DFT results

Task: estimate the PET-OMat-S (machine-learned potential) result for substitutional nickel on the palladium site (NiPd) (8-fold site) in intermetallic Mg3Pd4Al2 (P-3m1, trigonal) (1 in 16).
Answer: substitution energy 0.87 eV

Task: estimate the DFT-r2SCAN result for a neutral Y vacancy (next to 5 Al, 6 Y and 4 Zn) in Y3Zn2Al3 (Cmcm) (48-atom cell).
Answer: density of states within about 0.4 eV of the Fermi level 0.572 states/eV per atom